Simulation summary

When a single Ta-for-Pd substitution in the uppermost atomic plane of Pd(100) is calculated with r2SCAN+rVV10 on rescaled rev-vdW-DF2 geometries (remark: the same calculation in rev-vdW-DF2 missed its lab check on pure metals), the substitution energy (Ta taken from solid Ta, Pd returned to solid Pd) is -2.10 eV and the segregation energy (from the like site 3.9 Å deep, negative if this site is favored) is 1.13 eV.
We ran DFT (PBEsol) on the band of the antisymmetric N-H stretch of hydrogen-bonded NH2 bonded to Hf and Si (one mode per cell) at the reacting site before the step N-HfCl3* + NH3 → N-HfCl2(NH2)* + HCl (earlier: HfCl4 binds at N-H and loses Cl as HCl) on β-Si3N4(0001) with 6.0 NH2 and 6.0 NH per nm² (1.5 nm² cell) (remark: not checked against measurements; rough, from few k-points) and found that its infrared intensity (per cell, summed over both in-plane directions) is 350 km/mol.
When β-gallium sesquioxide (space group No. 12) (octahedrally coordinated Ga site) is calculated with DFT (PBEsol), the on-site force constant of Ga (softest direction) is 12.6 eV/Å², the on-site force constant of Ga (intermediate direction) is 16.7 eV/Å² and the on-site force constant of Ga (stiffest direction) is 18.4 eV/Å².
We ran HSE06 on r2SCAN geometries on an O atom (bonded to 1 In and 3 Ga; 3.82 Å from the defect) at an O vacancy (charge +2; the missing O was bonded to 3 In and 1 Ga; nearest metals In at 2.1 Å, Ga at 2.1 Å, In at 2.4 Å, In at 2.7 Å and Ga at 3.1 Å) in amorphous ternary oxide containing indium and gallium in a mole ratio of 2 to 1 (remark: such values missed their lab check; a learned potential made the glass) and found that its quadrupole coupling C_Q of ¹⁷O is -2.83 MHz.
When the reaction Ru(CH3NC(CH3)NCH2)(Me-amd)(CO)2* → Ru(Me-amd)(CO)2* + CH3NC(CH3)NCH2* on Ru(0001) (Me-amd: N,N'-dimethylacetamidinate) is calculated with rev-vdW-DF2 (remark: this method missed its lab check; the barrier may be far too high, as the path may not begin at the reactant's lowest pose; no saddle, as the path falls straight to the products), the energy of the proposed path's top above the adsorbed reactant is 0.32 eV.
We ran HSE06 (partly with r2SCAN force constants) + T-matrix and Boltzmann transport on Ta on Ga's site in zinc-blende GaP (space group F-43m) (neutral, 2 unpaired electrons, 1e20 defects/cm³) (remark: the same calculation in r2SCAN missed its lab check; leaves out scattering by the defect's spin or reorientation; from a small supercell, whose images affect the defect strongly) and found that its lattice thermal conductivity at 300 K (with only the defect's mass change) is 39.4 W/(m K) and its lattice thermal conductivity at 300 K (with only the defect's force-constant change) is 69.2 W/(m K).
We ran B3LYP-D4/C-PCM on the first intermediate in the cleavage of the B–O bond of the B2O3 cluster model B(OH)2-OB(OH)2 by HF in aqueous solution (3 further explicit waters, etchant at 1 mol/L, associative path; at this point: adduct) and found that its B-O distance (bond to the leaving group) is 1.449 Å, its B-F distance (new bond) is 1.454 Å and its angle between the new bond and the bond to the leaving group is 111 degrees.
When outward diffusive transport of F at the mixed Ni–Si termination of NiSi(111) (axes b < a < c, the most weakly bound atom of an adsorbed layer of 5.2 F atoms/nm² (4 per cell), with the others left on the surface, from its most stable site up to 2.15 Å deep to that on the surface) is calculated with rev-vdW-DF2 (remark: not checked against measurements; metastable, as a structure with another adatom moved lies lower; a whole plane shifted sideways, so it may depend on the slab's size; only for the fall into a nearer minimum, so the whole way out may be far slower; the saddle leads to a state with another adatom moved), the rate prefactor (300 °C) is 5.6e+12 s⁻¹.
We ran r2SCAN on r2SCAN+rVV10 geometries on intact adsorbed Hf(MeCp)2Me(OMe) on am-SiO2 with a surface OH concentration of 4.1 per nm² (adsorbed at an areal density of 0.69/nm²) (remark: one small patch, and a learned potential made the glass; the surface is metastable, as it has a lower form) and found that its shift of the vacuum level by the adsorbate (relative to the adsorbate-free surface) is -0.43 eV.
When CH2C(C)C adsorbed on the Ni(111) surface is calculated with rev-vdW-DF2, the shortest bond from adsorbate C to surface Ni is 1.84 Å, the longest C-C bond length within the adsorbate is 1.48 Å and the C-H bond length within the adsorbate is 1.09 Å.
We ran r2SCAN+rVV10 on SiI4 on the Si(100)-(2×1):H surface, one H on every dimer atom (molecular adsorption, coverage 0.85 nm⁻²) (remark: not checked against measurements) and found that its adsorption energy (negative if bound) is -0.45 eV.
We ran r2SCAN+rVV10//rev-vdW-DF2 on MoO2Cl2 adsorbed on the Mo(110) surface precovered with 10.7 × 10^14 O atoms/cm² (supercell area of 1.12 nm²) (remark: the same calculation in rev-vdW-DF2 missed its lab check on clean surfaces; the layer rearranges into a higher form than its reference, and a lower one may exist; an adsorbed state may be short-lived; it may split as it lands; the layer has a lower arrangement that the search missed) and found that its adsorption energy (negative if bound) is -3.42 eV and its change in adsorption energy from the clean surface (positive if weaker) is 2.15 eV.